## Li2HgSiSe4 [I-42m], (100) surface, 14.3 Å film
DFT (LDA) results
ionisation energy: 4.84 eV